Task: estimate the DFT-r2SCAN result for a neutral Pd-on-Hf antisite in HfPd4In3 (I4/mmm) (32-atom cell).
Answer: density of states within about 0.4 eV of the Fermi energy 0.336 states/eV per atom